Computed values

Cs2Ag2F9 in I4/m / DFT-r2SCAN / site magnetic moment (max.) 0.41 μ_B / magnetization 0.04 T / lowest energy among non-FM spin configurations, referenced to FM 0.0 meV per magnetic atom
Nd<sub>2</sub>MnMoO<sub>6</sub> in P2<sub>1</sub>/c / r2SCAN+U (remark: 4f moments left out) / magnetic moment 0.00 μ_B/atom